DFT results

Crystal, Symmetry, Functional, Remark, Result
Zr2V2B3, "C2/m, #12", r²SCAN, -, heat of formation -0.4 eV per atom
PtPdCdIn, Pmmm, PBEsol, doubtful, average Fermi velocity 7.552 10⁵ m/s